* tetragonal CMo4Ta (P4/mmm): r²SCAN theoretical density 11.03 g/cm^3, formation energy with respect to competing phases 104 meV per atom, cohesive energy Ec 6.48 eV per atom, density of states at the Fermi energy 0.73 per eV per atom
* cubic N4Nb2Ni (Fd-3m): r²SCAN theoretical density 6.07 g/cm^3, formation energy with respect to competing phases 202 meV per atom, cohesive energy Ec 5.86 eV per atom, density of states at the Fermi energy 0.03 per eV per atom
* monoclinic AlFN2O6 (C2/c): r2SCAN+rVV10 theoretical density 2.55 g/cm^3, formation energy with respect to competing phases -12 meV per atom, cohesive energy Ec 4.37 eV per atom
* triclinic Al2MoO6 (P1): r²SCAN theoretical density 3.17 g/cm^3, cohesive energy Ec 5.96 eV per atom
* hexagonal Co3PdSb4 (P63/mmc): r²SCAN theoretical density 9.03 g/cm^3, formation energy with respect to competing phases 61 meV per atom, cohesive energy Ec 3.67 eV per atom, density of states at the Fermi energy 0.47 per eV per atom
* SrCoSc2S6 (P63/mcm): r²SCAN theoretical density 2.91 g/cm^3, formation energy with respect to competing phases 162 meV per atom, cohesive energy Ec 4.82 eV per atom
* monoclinic Pb6S5 (C2/m): r2SCAN+rVV10 theoretical density 7.78 g/cm^3, formation energy with respect to competing phases 100 meV per atom, cohesive energy Ec 3.60 eV per atom, density of states at the Fermi energy 0.05 per eV per atom
* Ag2ZnSnS3 (C2): r2SCAN+rVV10 theoretical density 5.69 g/cm^3, formation energy with respect to competing phases 48 meV per atom, cohesive energy Ec 3.41 eV per atom
* orthorhombic BeH4Mg (Cmcm): r²SCAN theoretical density 1.16 g/cm^3, formation energy with respect to competing phases 13 meV per atom, cohesive energy Ec 2.64 eV per atom
* tetragonal OSeZn2 (P41212): r2SCAN+rVV10 theoretical density 5.55 g/cm^3, formation energy with respect to competing phases 124 meV per atom, cohesive energy Ec 3.35 eV per atom
* trigonal CNb3 (P-31m): r²SCAN theoretical density 7.79 g/cm^3, formation energy with respect to competing phases 130 meV per atom, cohesive energy Ec 7.04 eV per atom, density of states at the Fermi energy 0.59 per eV per atom
* orthorhombic AgBiO4Ru (Pnma): r2SCAN+rVV10 theoretical density 8.83 g/cm^3, formation energy with respect to competing phases 128 meV per atom, cohesive energy Ec 4.36 eV per atom
* hexagonal CuGaTi6 (P-6m2): r²SCAN theoretical density 5.46 g/cm^3, formation energy with respect to competing phases 60 meV per atom, cohesive energy Ec 4.51 eV per atom, density of states at the Fermi energy 0.72 per eV per atom
* S6O18 (P-1): r2SCAN+D4 theoretical density 2.48 g/cm^3, formation energy with respect to competing phases 14 meV per atom [measured: S6O18 (γ, Pna21): density = 2.29 g/cm³]
* tetragonal KMgSb (P4/nmm): r2SCAN+rVV10 theoretical density 3.27 g/cm^3, formation energy with respect to competing phases -128 meV per atom, cohesive energy Ec 2.59 eV per atom
* monoclinic NiO5Y2 (C2/m): r2SCAN+U theoretical density 5.31 g/cm^3